Computed values

[r²SCAN + T-matrix] m-hafnium oxide, Fe on the Hf site (Fe_Hf), charge state -1, 5 unpaired electrons (remark: not checked against measurements; the defect's scattering is probably a little low; a charged defect's resonance can depend on the cell's size; leaves out scattering by the defect's spin or reorientation; the host's anharmonic force constants fit less well than usual): ν_res, lowest resonant scattering frequency of phonons, sharp or broad, from phase shifts = 8.1 THz